Simulation summary

According to PBEsol, SiC: 4H-SiC with 3 H added and 1 Si removed, in charge state +1, structure d53a2e has a net change in energy since the start of -1.14 eV.